Compound & Symmetry & Theory & Remark & Mixing enthalpy with respect to Cmc21 In3AsSb2 and Cmc21 In3AsP2 [meV per atom] \\
\hline
In6As2Sb3P & Cm & DFT-PBE & doubtful: the cell and its end members may not have kept one structure & 15.43 \\